- intermetallic ScZr₃Pd₁₂ (space group P4/mmm), point defect In(Pd) (site 4 of 5), 1 out of 24: DFT (r2SCAN) substitutional energy 1.73 eV
- hafnium zirconium silver nitride (Hf₂ZrAgN) (space group P2/m): DFT (PBEsol) electronic DOS in a window of about ±0.4 eV centered on the Fermi energy 0.545 states/eV per atom
- Li₄Tl₂Al₂Se₃S₅ (space group P1): DFT (PBEsol) harmonic average of the effective mass of holes over crystal directions 0.540 m_e, mixing energy relative to Li₂TlAlSe₄ and Li₂TlAlS₄ in the I4̄ structure 2.173 meV atom⁻¹
- intermetallic Ba₂LaPd₄Sn₃ (space group C222), point defect Ca(Ba), 1 out of 6: hybrid DFT (HSE06) electronic DOS in a window of about ±0.4 eV centered on the Fermi energy 0.455 states/eV per atom
- yttrium zirconium boride (YZrB₄) (space group P6/mmm): DFT-LDA electronic DOS in a window of about ±0.4 eV centered on the Fermi energy 0.244 states/eV per atom
- V2MoB4 (space group Immm), Ga substituting for B (9-fold site), 1 in 20: PET-MAD-S 1.6 (machine-learned potential) substitutional energy 3.07 eV
- intermetallic Ir₃RhIn₄ (space group I4/mmm): DFT (r2SCAN) calculated energy gap 0.00 eV
- (101̄1) intermetallic CoNi surface (space group P3̄m1), t_film = 6.2 Å: DFT (PBEsol) surface energy 3.08 J/m^2